Calculated properties

[DFT-r2SCAN] Pd3NiSb8 (space group R-3), neutral carbon interstitial (C_i), cell size N_atoms = 24: electronic DOS in a window of about ±0.4 eV centered on the Fermi energy = 0.366 states/eV per atom